Calculated properties

Calculations on the etch step *ZnF2 + *O + HF(g) + H2O(g) → *ZnF2-F + *O-H + H2O(g) (HF splitting its H-F bond over ZnF2 and O, with H2O as the proton's relay) on fluorinated wurtzite ZnO(0001), with 5.6 bridging F per nm² (1.08 nm² cell) with ωB97M-V//r2SCAN+rVV10 (remark: not checked against measurements; a higher saddle may lie on the way; other bonds change too; the barrier may be largely the molecule's release from another site; the polar slab has an unscreened field) yield an effective barrier including desorption, defined as the largest rise from any state to a later state of 1.33 eV.
With LDA, we obtain for monoclinic (P21/c) Hf0.5Zr0.5O2 with Mg on 3.12% of the cation sites and compensating vacancies on 1.56% of the O sites (clamped to the polar phase's (111) plane at -1% biaxial strain, in its own lowest orientation, one quasi-random Zr16Hf15MgO63 cell) (remark: not checked against measurements; the monoclinic phase is strongly distorted) a film energy relative to the polar orthorhombic phase (Pca2_1) film of 40.2 meV per formula unit.
Calculations on a Zn atom (bonded to 4 O at 1.95 to 2.02 Å) in amorphous In-Ga-Zn-O (In:Ga:Zn = 2:2:1) (defect-free, quenched sample 7) with HSE06 on r2SCAN geometries (remark: such values missed their lab check; a learned potential made the glass) yield a ⁶⁷Zn quadrupole coupling constant (C_Q) of -11.6 MHz.
With scalar-relativistic r2SCAN, we obtain for a neutral H atom interacting with a neutral C atom in vacuum (lowest electronic state found, classical scattering by the repulsive part of the potential, H striking C at rest, by laboratory energy) (remark: not checked against measurements) a S_n(E = 108 eV) of 5.78 eV Å², a S_n(E = 325 eV) of 5.94 eV Å² and a S_n(E = 1084 eV) of 4.32 eV Å².
With HSE06, we obtain for an added C atom (bonded to 2 O at 1.20 to 1.37 Å and 1 Si at 1.91 Å; 3.9 Å into the amorphous SiO2 from the interface) at interstitial C (charge +2; 3.9 Å into the amorphous SiO2 from the interface) in a stack of 4H-SiC(112̄0)/SiO₂ interface structure (remark: one small model of the interface; includes a wider rearrangement of the stack; not converged with the cell's size) a C IAO charge (ground state) of 0.26 e.
With RPBE, we obtain for the C11b-phase WSi₂ bicrystal boundary of symmetric tilt type, with grain boundary plane (116) and rotation axis [11̄0] (remark: not checked against measurements) a work of separation of 3.70 J m⁻².
With transition-state theory on optB88-vdW//r2SCAN+rVV10, we obtain for the reaction O-H* + RuCpEt(CO)2 → O-RuEt(CO)2* + CpH (RuCpEt(CO)2 = dicarbonyl(cyclopentadienyl)(ethyl)ruthenium) on TiN(111) with θ(O) = 1 at the next N sites and θ(H) = 1/3 on top of the O (0.93 nm² cell, gas at 10 Pa) (remark: r2SCAN+rVV10 missed its lab check on sticking probabilities; from a constrained structure, not a true saddle; with estimated vibrations) an activation energy for reaction out of the adsorbed state from the Arrhenius equation at 250 °C of 1.45 eV, a log10 of the forward rate constant from the adsorbed state (s⁻¹) at 250 °C of -2.3 and a log10 of the probability of reaction per gas-surface collision at 250 °C of -11.9.
Calculations on aq. H₂O₂ oxidation of SiF₃-SnH₃ (Si-Sn bond, SiGeSn cluster model) (3 further explicit waters, etchant at 1 mol/L, multistep oxidation) with ωB97M-V/SMD//B3LYP-D4 (remark: this method missed its lab check) yield a Δ‡G at 25 °C (greatest increase from the reactants or any preceding local minimum) of 72.0 kJ mol⁻¹, a log10 k (Eyring, per bond, k in s⁻¹, 25 °C, 1 M etchant) of 0.2 and a per-bond log_10(k_TST/L mol⁻¹ s⁻¹) at 25 °C in the dilute limit of 0.2.
Calculations on the reaction Hf-N + NH3 → Hf-NH2 + H-N of one molecule with one Hf-N bond in Hf₂Si₂O₅N₂ glass (at the bond with the lowest transition state found) with PBE0-D3(BJ) on r2SCAN+rVV10 geometries (remark: barely checked against measurements; a learned potential made the glass; probably about 0.2 eV too low, to judge by coupled cluster on molecules; the search is unsure in glasses with a metal; the attacked bond doesn't fully break; a higher saddle may lie on the way; includes the molecule's move from another atom, where it may react more easily) yield a ΔE‡ relative to the molecule's lowest minimum beside the bond of 1.17 eV.
Calculations on S on O's site in B-Ta2O5 (C2/c) (on the 4e site with 2 Ta neighbours at a mean 1.91 Å, with the pure elements as reservoirs) with HSE06 (remark: not checked against measurements) yield a formation energy with the Fermi level at midgap of 4.05 eV, a favoured charge state with the Fermi energy at the middle of the band gap of 0.00 e, a formation energy at the VBM for charge state 0 of 4.05 eV and a formation energy at the VBM for charge state -1 of 8.65 eV.
Calculations on Ta migration by the interstitial mechanism in zinc-blende SiGe (F-43m) (an ordered alloy, path: the lowest for long-range travel, charge +1) with PBEsol (remark: not checked against measurements) yield a migration barrier E_m of 2.10 eV, an activation volume for migration (positive when the barrier increases with pressure) of 15.0 Å³, a biaxial strain sensitivity of the activation energy for migration, (001) plane, tension positive, signed minimum over orientations of -110 meV/%, a dE_m/dε for in-plane biaxial strain, (001) plane (ε > 0 in tension, max. over orientations) of -86 meV/%, a (∂E_m/∂ε)_min over orientations, uniaxial stress along [110], tension positive of -83 meV/% and a largest (most positive) strain coefficient of the migration energy among orientations, under uniaxial tension along [110] of -22 meV/%.
With rev-vdW-DF2//r2SCAN+rVV10, we obtain for AlH3(NEtMe2) adsorbed on α-cristobalite SiO2(101) with 4.9 single silanols per nm² (coverage 0.61 per nm², intact) (remark: the same calculation in r2SCAN+rVV10 missed its lab check) an adsorption energy (negative if bound) of -0.75 eV.
With RPBE//rev-vdW-DF2, we obtain for CH₃C(CH₂)CH₂* dissociation to CH₃C(CH)CH₂* + H* on the IrAl(110) surface exposing both Al and Ir an activation barrier relative to the adsorbed reactant of 0.66 eV.
Calculations on the wet-etch reaction in which HF in water breaks the Si-Si bond of silicon modeled as a Si(SiH₃)₂(OH)-SiH₃ cluster (4 further explicit waters, etchant at 1 mol/L, associative path) with ωB97M-V/C-PCM//B3LYP-D4 (remark: this method missed its lab check) yield a free energy of the pre-reaction complex with respect to the isolated reactants at 25 °C of 25.9 kJ mol⁻¹, a free energy of the Si–F bond-forming transition state TS1 relative to the isolated reactants at 25 °C of 81.5 kJ mol⁻¹, a G_rel of the 1st intermediate (adduct, T = 25 °C, referenced to separated reactants) of 69.2 kJ mol⁻¹, a free energy of the Si–Si cleavage transition state TS2 at 25 °C relative to the reactants at infinite separation of 103.9 kJ mol⁻¹, a ΔG of the second intermediate vs. separated reactants (bond broken, new group bound to the center, 25 °C) of 90.8 kJ mol⁻¹ and a relative Gibbs energy of the third transition state (hydrogen transfer, 25 °C, separated reactants = 0) of 93.7 kJ mol⁻¹.
Calculations on Al₈Mo₃ (C2/m) (averaged over orientations, single crystal with fully diffuse surfaces) with r2SCAN + a Boltzmann size-effect model (remark: not checked against measurements; its bulk resistivity comes from a calculation that missed its lab check; it has a gap in HSE06, so may be no metal) yield an electrical resistivity as a 5 nm thin film at 295 K of 782 μΩ·cm, an electrical resistivity as a 10 nm thin film at 295 K of 547 μΩ·cm, an electrical resistivity as a 20 nm thin film at 295 K of 408 μΩ·cm and an electrical resistivity as a 50 nm thin film at 295 K of 309 μΩ·cm.
With r2SCAN + transition-state theory with a kT/h prefactor, we obtain for intact Hf–O bond near the amorphous HfO₂/amorphous InGa₃Zn₂O₈ interface (1.7 Å into the amorphous HfO2 from interface 1, total charge 0, reaction: Hf-O + H2 → Hf-H + H-O) (remark: one path at one site in one model; not checked against measurements) a log10 of the ZPE-corrected forward rate constant in s⁻¹ at 125 °C of -3.6, a log10 of the ZPE-corrected forward rate constant in s⁻¹ at 400 °C of 3.4, a log10(k_rev/s⁻¹) with zero-point energy correction at 125 °C of 6.4 and a log10(k_rev/s⁻¹) with zero-point energy correction at 400 °C of 9.3.
With r2SCAN ΔSCF on HSE06 geometries, we obtain for an Al atom (bonded to 4 O at 1.77 to 1.91 Å and 1 N at 1.99 Å; bonded to the added N; 5.1 Å into the amorphous Al2O3 from the interface) at an O vacancy with added N (charge -1; 5.3 Å into the amorphous Al2O3 from the interface) in a stack of amorphous Al2O3 on amorphous In3GaZn2O8 (remark: atoms' shifts narrowly missed their lab check; one small model of the interface; the frozen core made Al's shifts 12% off in test molecules) an Al 2p BE shift vs. the same atom without the defect of -0.94 eV.
Calculations on the gas-phase reaction HN(CH3)2 + cyclo[OSiH2OSiH2] → CH3N(CH3)SiH2OSiH2OH (second reactant: a molecular model of a siloxane ring of two Si; surface modeled: silica) with CCSD(T)//ωB97X-D3(BJ) (remark: not checked against measurements) yield a heat of reaction ΔH at 298 K of -90.3 kJ mol⁻¹.
Calculations on the reaction Si3H8* → SiH3SiH2* + SiH3* on Si-terminated C54-TiSi2(111) precovered with 10.3 Cl per nm² (1.36 nm² cell) with rev-vdW-DF2 (remark: this method missed its lab check on clean surfaces' barriers; the surface itself rearranges; the layer rearranges into a higher form than its reference, and a lower one may exist; the layer rearranges into a lower form than its reference; the layer has a lower arrangement that the search missed; the saddle has no imaginary mode on a rigid slab; counts from the reactant's rearranged layer; the top may be too high, as its layer is in a higher form than the reactant's; may include a further rebuilding of the surface) yield a reverse activation barrier from the separately adsorbed products of 2.03 eV.
With r2SCAN-D4//PBE0-D3(BJ), we obtain for the gas-phase reaction Hf(NEtMe)(OMe)3 → Hf(NHMe)(OMe)3 + C2H4 (remark: not checked against measurements) an enthalpy of activation at 298 K (one step) of 269.5 kJ mol⁻¹.
Calculations on CH₂NH* dissociation to CH₂N* + H* on the CoSi(100) surface exposing both Co and Si with optB88-vdW//rev-vdW-DF2 (remark: not checked against measurements) yield a Δ_rE for separately adsorbed species of 0.51 eV.
With r2SCAN on r2SCAN+rVV10 geometries, we obtain for the reaction Si-O + H2O → Si-OH + H-O of one molecule with one Si-O bond in MgSiO₃ glass (at one 1.62 Å bond picked as typical, with the attacked Si bonded to 4 O, and the leaving O to 1 Si and 2 Mg at angles of 98° and 130° to the bond) (remark: barely checked against measurements; a learned potential made the glass; other bonds change too; probably about 0.2 eV too low, to judge by coupled cluster on molecules; the search is unsure in glasses with a metal; the attacked bond doesn't fully break) a reaction barrier measured from the free molecule and the empty glass of 1.81 eV.
With B2GP-PLYP-D3(BJ)//ωB97X-D3(BJ), we obtain for the gas-phase electron-impact dissociative ionization TaO₂Cl + e⁻ → O⁺ + TaOCl + 2e⁻ (remark: not checked against measurements; a ground state's spin is unsure; lacks the spin-orbit correction) a minimum energy thermochemically required for the reaction at 0 K of 20.77 eV.
With ωB97M-V//ωB97X-D3(BJ), we obtain for the gas-phase dissociative ionization e⁻ + SnMe3(OMe) → SnMe2(OMe)⁺ + CH3 + 2 e⁻ (remark: not checked against measurements) a minimum energy thermochemically required for the reaction at 0 K of 9.46 eV.